Calculations on W in solid solution in RuAl (space group Pm-3m) (rich conditions defined by equilibrium with the elemental solids or by vacancy formation energies falling to zero, other intermetallic or compound phases disregarded) with RPBE on r²SCAN geometries (remark: the same calculation in r2SCAN missed its lab check; this route is in doubt) yield an activation energy for Ru-vacancy-mediated diffusion at equilibrium under Ru-rich conditions, referenced to the most stable site of 5.71 eV, an equilibrium Ea for Al-vacancy-assisted diffusion from the ground-state site, Ru-rich of 6.50 eV, an equilibrium Ea for Ru-vacancy-assisted diffusion from the ground-state site, Al-rich of 2.12 eV and an activation energy for Al-vacancy-mediated diffusion at equilibrium under Al-rich conditions, referenced to the most stable site of 7.98 eV.

Calculations on amorphous indium gallium zinc oxide (In:Ga:Zn = 4:1:1 in atomic ratio) with interstitial hydrogen (174-atom cell, configuration 3, Fermi energy at the conduction band edge, ½H2 reference) with r2SCAN meta-GGA (remark: a learned potential made the glass; not checked against measurements) yield an E_form (q = +1, most stable site) of -1.45 eV, a lowest formation energy over sites at charge -1, considering only hydride configurations at -1 of 0.72 eV and a ΔEf of OH adjacent to two trapped electrons at its lowest-energy site (q = -1) of 0.75 eV.